surface reaction SiF2I(ads) → SiFI(ads) + F(ads) on C49-TiSi2(021) with Si termination (lattice parameters a < c < b) / optB88-vdW//rev-vdW-DF2 (remark: not checked against measurements; a pose with a barely broken bond is lower) / reaction energy (each species adsorbed separately): -0.01 eV
the reaction HI* + F* → HF* + I* on Mo(110) / rev-vdW-DF2 (remark: not checked against measurements) / reaction energy (each species adsorbed separately): -0.76 eV
step in which adsorbed CH3C(C)CHC(CH)CH3 and adsorbed O react to give adsorbed CH3C(C)CHC(C)CH3 and adsorbed OH on Ru(0001) / r2SCAN+rVV10//rev-vdW-DF2 (remark: not checked against measurements) / reaction energy (each species adsorbed separately): 0.36 eV
Rh(C2H5)F5* dissociation into RhF5* and C2H5* on Rh(111) / RPBE//rev-vdW-DF2 (remark: this method puts whole depositions too far uphill) / reaction energy (each species adsorbed separately): 0.12 eV
a-SiO2 with an OH site density of 4.1 sites/nm², reaction [C2H5O]* + MoOCl4 → Cl* + [C2H5O]MoOCl3 at a full inhibitor layer of ethanol (bound by EtOH + OH* → C2H5O* + H2O; 3.4 per nm²), 1.45 nm² cell / HSE06-D3(BJ)//r2SCAN+rVV10 (remark: not checked against measurements; one patch of a glass that a learned potential made; the slab has a lower form) / reaction energy (from the separated reactants to the adsorbed products): -0.53 eV / reaction energy (from the separated reactants to the separated products): 0.04 eV
elementary step Mo(NH)(CO)2* → Mo(CO)2* + NH* on the Mo/N termination of β-Mo2N(001) / optB88-vdW//rev-vdW-DF2 (remark: this method puts whole depositions too far uphill; the surface itself rearranges) / reaction energy (each species adsorbed separately): -0.36 eV
β-Si3N4(0001) with 6.0 surface NH2 and 6.0 surface NH species per square nanometre, reaction N-H* + MoF6 → N-MoF5* + HF (first ligand exchange), 1.50 nm² cell / RPBE//r2SCAN+rVV10 (remark: not checked against measurements; other bonds change too) / reaction energy (from the separated reactants to the separated products): -0.34 eV / reaction energy (from the separated reactants to the adsorbed products, before desorption): 0.21 eV / desorption energy of the gaseous product: -0.55 eV
fluorinated monoclinic HfO2(001), with 7.6 bridging F per nm², etch step HF(g) → F (on 1 Hf) + H (on 1 O) (HF splitting its H-F bond, starting over Hf and O), 1.06 nm² cell / HSE06-D3(BJ)//r2SCAN+rVV10 (remark: not checked against measurements; the surface is metastable, as it has a lower form) / reaction energy (from the separated reactants to the product): -1.54 eV